Calculations on gaseous Ta(NtBu)(NMe2)3 (name: (tert-butylimido)tris(dimethylamido)tantalum) with ωB97M-V//ωB97X-D3(BJ) yield a N 2p component of the MO emptied upon vertical ionization of 78 %, a H 1s component of the MO emptied upon vertical ionization of 17 % and a r_rms of the orbital vacated on vertical ionisation of 2.5 angstrom.
With ωB97M-V//ωB97X-D3(BJ), we obtain for gaseous Ni(NMe2)2 (name: bis(dimethylamido)nickel) (remark: a ground state's spin is unsure; spin-contaminated) a N 2p component of the MO emptied upon vertical ionization of 70 %, a H 1s component of the MO emptied upon vertical ionization of 15 %, a Ni 3d component of the MO emptied upon vertical ionization of 12 % and a r_rms of the orbital vacated on vertical ionisation of 1.6 angstrom.
With ωB97M-V//ωB97X-D3(BJ), we obtain for gaseous Zn(NEtMe)2 (name: bis(ethylmethylamido)zinc) a N 2p component of the MO emptied upon vertical ionization of 75 %, a H 1s component of the MO emptied upon vertical ionization of 18 % and a r_rms of the orbital vacated on vertical ionisation of 1.5 angstrom.
Calculations on gaseous SnMe3(NSi2H6) (name: (disilylamido)trimethyltin) with ωB97M-V//ωB97X-D3(BJ) yield a N 2p component of the MO emptied upon vertical ionization of 63 %, a H 1s component of the MO emptied upon vertical ionization of 22 %, a C 2p component of the MO emptied upon vertical ionization of 11 % and a r_rms of the orbital vacated on vertical ionisation of 2.0 angstrom.
Calculations on gaseous ZnMe(NiPr2) (name: (diisopropylamido)(methyl)zinc) with ωB97M-V//ωB97X-D3(BJ) yield a N 2p component of the MO emptied upon vertical ionization of 76 %, a C 2p component of the MO emptied upon vertical ionization of 10 %, a H 1s component of the MO emptied upon vertical ionization of 8 % and a r_rms of the orbital vacated on vertical ionisation of 1.6 angstrom.
Calculations on gaseous GaMe2(NSi2H6) (name: (disilylamido)dimethylgallium) with ωB97M-V//ωB97X-D3(BJ) yield a N 2p component of the MO emptied upon vertical ionization of 67 %, a H 1s component of the MO emptied upon vertical ionization of 26 % and a r_rms of the orbital vacated on vertical ionisation of 1.8 angstrom.
With ωB97M-V//ωB97X-D3(BJ), we obtain for gaseous BMe(NMe2)2 (name: bis(dimethylamino)(methyl)borane) a N 2p component of the MO emptied upon vertical ionization of 76 %, a H 1s component of the MO emptied upon vertical ionization of 17 %, a C 2p component of the MO emptied upon vertical ionization of 5 % and a r_rms of the orbital vacated on vertical ionisation of 2.0 angstrom.
Calculations on gaseous YCl2(NCO) (name: dichloro(isocyanato)yttrium) with ωB97M-V//ωB97X-D3(BJ) yield a N 2p component of the MO emptied upon vertical ionization of 56 %, an O 2p component of the MO emptied upon vertical ionization of 33 %, a Cl 3p component of the MO emptied upon vertical ionization of 7 % and a r_rms of the orbital vacated on vertical ionisation of 1.9 angstrom.
With ωB97M-V//ωB97X-D3(BJ), we obtain for gaseous Sn(tBu)(NMe2)3 (name: (tert-butyl)tris(dimethylamido)tin) a N 2p component of the MO emptied upon vertical ionization of 78 %, a H 1s component of the MO emptied upon vertical ionization of 18 % and a r_rms of the orbital vacated on vertical ionisation of 2.3 angstrom.
Calculations on gaseous Zn(NH2)2 (name: diamidozinc) with ωB97M-V//ωB97X-D3(BJ) yield a N 2p component of the MO emptied upon vertical ionization of 94 % and a r_rms of the orbital vacated on vertical ionisation of 1.3 angstrom.
With ωB97M-V//ωB97X-D3(BJ), we obtain for gaseous ZnEt(NiPr2) (name: (diisopropylamido)(ethyl)zinc) a N 2p component of the MO emptied upon vertical ionization of 76 %, a C 2p component of the MO emptied upon vertical ionization of 9 %, a H 1s component of the MO emptied upon vertical ionization of 8 % and a r_rms of the orbital vacated on vertical ionisation of 1.6 angstrom.
Calculations on gaseous ZrCl(NH2)3 (name: triamidochlorozirconium) with ωB97M-V//ωB97X-D3(BJ) yield a N 2p component of the MO emptied upon vertical ionization of 89 %, a Zr 4d component of the MO emptied upon vertical ionization of 6 % and a r_rms of the orbital vacated on vertical ionisation of 1.8 angstrom.
With ωB97M-V//ωB97X-D3(BJ), we obtain for gaseous MeCN (name: acetonitrile) a N 2p component of the MO emptied upon vertical ionization of 50 %, a C 2p component of the MO emptied upon vertical ionization of 40 %, a H 1s component of the MO emptied upon vertical ionization of 8 % and a r_rms of the orbital vacated on vertical ionisation of 1.4 angstrom.
Calculations on gaseous TiCl2(NH2)2 (name: diamidodichlorotitanium) with ωB97M-V//ωB97X-D3(BJ) yield a N 2p component of the MO emptied upon vertical ionization of 72 %, a Cl 3p component of the MO emptied upon vertical ionization of 19 %, a Ti 3d component of the MO emptied upon vertical ionization of 8 % and a r_rms of the orbital vacated on vertical ionisation of 1.7 angstrom.
Calculations on gaseous SnH3(NiPr2) (name: (diisopropylamido)trihydridotin) with ωB97M-V//ωB97X-D3(BJ) yield a N 2p component of the MO emptied upon vertical ionization of 73 %, a C 2p component of the MO emptied upon vertical ionization of 12 %, a H 1s component of the MO emptied upon vertical ionization of 9 % and a r_rms of the orbital vacated on vertical ionisation of 1.6 angstrom.
Calculations on gaseous ZnCl(NMe2) (name: chloro(dimethylamido)zinc) with ωB97M-V//ωB97X-D3(BJ) yield a N 2p component of the MO emptied upon vertical ionization of 75 %, a H 1s component of the MO emptied upon vertical ionization of 18 % and a r_rms of the orbital vacated on vertical ionisation of 1.5 angstrom.